Computed values

clean Rh(111), surface Rh atom (bonded to 9 Rh, and to 2 C of the adsorbate; 0.1 Å above the adsorbate-free surface's top heavy atom) beside intact adsorbed HfCp(NMe2)3, adsorbate coverage of 1.01 per nm² by r²SCAN+rVV10 (remark: partly dissociated, with a bond stretched by over 18%) -> length of the shortest rhodium–rhodium bond 2.62 Å, largest bond length d(Rh–Rh) 2.84 Å, distance from Rh to the nearest C atom of the adsorbate 2.12 Å, largest Rh(surface)–C(adsorbate) bond distance 2.20 Å